DFT results

crystal & space group & case & theory & remark & result \\
\hline
zinc selenide (ZnSe) & - & platinum hopping between interstitial positions, q = 0 & DFT (r2SCAN) & - & migration barrier in all three dimensions 0.66 eV \\
Bi$_2$TeO$_6$ & Cmce & bismuth vacancy & r²SCAN with HSE06 band edges & further charges may be stable; By its imaginary polar vibration the perfect crystal would distort at 0 K, and these numbers are for the undistorted form & zero-phonon energy for hole capture at a centre of charge 0 1.73 eV; d$_{FC}$ (hole capture, initial charge state 0) 1.19 eV; average vibrational quantum for hole capture by a center of charge 0 42 meV; classical activation barrier to radiationless hole capture at a centre of charge 0 0.06 eV \\
LiTlNd2Mo4O16 & C2/c & Mo vacancy, site 8f at 0.01 0.25 0.65, in the growth that favours it most & r²SCAN with HSE06 band edges & - & defect formation energy at the valence band maximum (q = +2) 4.15 eV; defect formation energy at the valence band maximum (q = +1) 3.87 eV; defect formation energy at the valence band maximum (q = -1) 7.02 eV; defect formation energy at the valence band maximum (q = -2) 8.78 eV; defect formation energy at the valence band maximum (q = -3) 10.77 eV; defect formation energy at the valence band maximum (q = -5) 16.29 eV \\
thallium bismuth telluride (TlBiTe$_2$) & R$\bar{3}$m & tellurium on the thallium site, in the growth that favours it most & r²SCAN+rVV10 with HSE06 band edges & further charges may be stable & defect formation energy at the valence band maximum (q = +3) 1.02 eV; defect formation energy at the valence band maximum (q = +2) 0.90 eV; defect formation energy at the valence band maximum (q = +1) 0.78 eV; defect formation energy at the valence band maximum (q = 0) 1.45 eV \\
Hg3ZnS4 & P-43m & (100) surface, ending in half a plane of Hg over 2 S, from the bulk band edges & hybrid DFT (HSE06) & - & ionisation energy 5.98 eV \\
CsCl-type RuGa & - & (110) surface, terminated by RuGa over RuGa & DFT (r2SCAN) & - & γ$_{surf}$ 1.89 J m⁻² \\
BaCaMgSbAs & Cmc21 & (100) surface, ending in BaCaMgSbAs over BaCaMgSbAs, from the bulk band edges & hybrid DFT (HSE06) & - & ionisation energy 3.92 eV \\
BaMg$_5$Ag$_2$ & Immm & (011) surface, terminated by half a layer of Ba over Mg & DFT (r2SCAN) & - & Δz of surface Ba (positive away from the slab center) -0.23 Å \\
Ba6SrZr(BO3)6 & R-3 & La on Sr's site, in the growth that favours it most & r²SCAN with HSE06 band edges & further charges may be stable & defect formation energy at the valence band maximum (q = +1) -3.85 eV; defect formation energy at the valence band maximum (q = 0) 0.61 eV; defect formation energy at the valence band maximum (q = -1) 7.04 eV \\
diamond cubic Si & Fd-3m & Bi on Si's site next to interstitial C & hybrid DFT (HSE06) & the host may rearrange around Bi_Si–C_i(-1) & binding energy E$_b$ (E$_F$ at the CBM, isolated defects minus complex) 1.14 eV \\
double perovskite Ba$_2$ScTaO$_6$ & - & barium on the scandium site & hybrid DFT (HSE06) & - & E(-/+) - E$_{VBM}$ 1.32 eV; E$_{CBM}$ - E(-/+) 3.33 eV \\
Sr$_2$DyRuO$_6$ & P2$_1$/c & (010) surface, terminated by O over O and Sr, from the bulk band edges & DFT (r2SCAN) & 4f levels left out & electron affinity (EA) 4.46 eV \\
Li5ReO6 & C2/m & interstitial Li & r²SCAN with HSE06 band edges & further charges may be stable & emission FWHM at 300 K for hole capture in charge state 0 0.66 eV \\
Ti$_7$SiN$_8$ & Fm$\bar{3}$m & isolated Ba impurity & DFT (r2SCAN) & it replaces Ti; with a chemical potential of -1.64 eV for the replaced atom & E$_{sol}$ relative to the pure solute element 2.85 eV \\
Cu2GeSeS2 & Imm2 & (011) surface, ending in half a plane of Cu over Se and, on the other side, ending in half a plane of Cu over S & DFT (r2SCAN) & - & averaged surface energy E$_{surf}$ 0.41 J m⁻²; azimuthally averaged mean surface stress (tensile > 0) -0.2 N/m \\
Al2GeO4F2 & Pnma & N on O's site, site 4c at 0.25 0.25 0.96 & hybrid DFT (HSE06) & further charges may be stable & E(-/0) - E$_{VBM}$ 3.29 eV; E$_{CBM}$ - E(-/0) 3.18 eV \\